DFT results

Compound	Case	Method	Remark	Reaction entropy at 298 K and 1 bar [J/(mol K)]	Zero-point contribution to the reaction enthalpy [kJ/mol]
gas-phase proton-transfer reaction Mo(OH)3Cl + H2O → Mo(OH)4 + HCl	-	ωB97X-D3(BJ)	-	12.6	-8.3
the gas-phase protolysis Ta(CH3)Cl2I2 + HI → TaCl2I3 + CH4	-	ωB97X-D3(BJ)	-	-33.8	11.8
gas-phase proton-transfer reaction Ti(CH3)Cl3 + N2H4 → Ti(NH2NH)(CH3)Cl2 + HCl	-	ωB97X-D3(BJ)	-	-9.3	-12.2
gas-phase proton-transfer reaction InF3 + HBr → InBrF2 + HF	-	ωB97X-D3(BJ)	-	3.7	5.9
ligand-exchange pathway from Hf(CH3O)4 + Zn(C2H5)2 to Hf(C2H5)(CH3O)3 + Zn(C2H5)(CH3O) in the gas phase	-	ωB97X-D3(BJ)	-	25.7	-1.1
gas-phase ligand exchange Al(CH3)2Cl + Al(N(CH3)2)3 → Al(N(CH3)2)(CH3)Cl + Al(N(CH3)2)2(CH3)	-	ωB97X-D3(BJ)	-	11.7	2.1
gas-phase proton-transfer reaction IrCl(CO)3 + H2O2 → Ir(OOH)(CO)3 + HCl	-	ωB97X-D3(BJ)	-	-7.0	-10.5
the gas-phase reaction MoH2Cp2 + Si(NH2)(OSiH3)3 → MoH(NH2)Cp2 + SiH(OSiH3)3	second reactant: a molecular model of an amino group on oxide; surface modeled: silicon oxynitride	ωB97X-D3(BJ)	-	-7.9	3.3
the gas-phase oxidative addition Pt(CH2CHCH2)2 + H2O → PtH(CH2CHCH2)2(OH)	-	ωB97X-D3(BJ)	the path may end in a higher isomer of the product	-152.8	8.4
formation of RuH(SiHCl2)Cl2(CO)2 from RuCl2(CO)2 and SiH2Cl2 by gas-phase oxidative addition	-	ωB97X-D3(BJ)	a species has a lower, rearranged form; a species has a lower isomer	-173.9	4.1
the gas-phase protolysis Sc(N(CH3)2)3 + HBr → Sc(N(CH3)2)2Br + HN(CH3)2	-	ωB97X-D3(BJ)	-	26.7	17.6
gas-phase ligand-exchange reaction Cu(acac)2 + BCl3 → Cu(acac)Cl + BCl2OC(CH3)(CHC(CH3)(O))	acac: acetylacetonate	ωB97X-D3(BJ)	-	15.4	4.2
gas-phase protolysis YCp3 + CH3OH → Y(CH3O)Cp2 + CpH	-	ωB97X-D3(BJ)	-	60.3	-6.6
protonolysis reaction RuCl4 + HN(CH3)2 → Ru(N(CH3)2)Cl3 + HCl in the gas phase	-	ωB97X-D3(BJ)	a ground state's spin is unsure	-11.9	-11.5
the gas-phase abstraction Ti(CH3)Cl3 + SiH3 → Ti(CH3)Cl2 + SiH3Cl	-	ωB97X-D3(BJ)	-	23.2	5.4